DFT results

Formula	Symmetry	Case	Theory	Result
SrAl2Sb2	R-3m	-	PBEsol	density of states within about 0.2 eV of the Fermi level 0.050 states/eV per atom; shear modulus (Hill average) 26.48 GPa; Young's modulus (Hill average) 66.72 GPa; elastic constant C11 91.09 GPa; elastic constant C12 26.81 GPa; elastic constant C13 29.08 GPa
CaAuZn2Si	I4mm	-2.4% uniaxial strain parallel to [100]	HISS	density of states within about 0.2 eV of the Fermi level 0.264 states/eV per atom; energy relative to the unstrained cell 4.054 meV/atom; uniaxial stress, positive in tension -2.917 GPa
Ti3Rh	Pm-3n	-	PBEsol+SOC	density of states within about 0.2 eV of the Fermi level 1.472 states/eV per atom
Rb2NbF4	I4/mmm	in the unit cell of Cs2NbF4	PBEsol	density of states within about 0.2 eV of the Fermi level 0.852 states/eV per atom
ZrNiSi	C2/m	-	r2SCAN+rVV10	density of states within about 0.2 eV of the Fermi level 0.690 states/eV per atom
AgAl4	R-3m	in the unit cell of CoAl4	optPBE-vdW	density of states within about 0.2 eV of the Fermi level 0.321 states/eV per atom
PtPdSi	F-43m	-	PBEsol	density of states within about 0.2 eV of the Fermi level 0.462 states/eV per atom; mean Fermi velocity 6.356 10⁵ m/s
Mg6Zn2N	P4/mmm	-	HSE06	density of states within about 0.2 eV of the Fermi level 0.243 states/eV per atom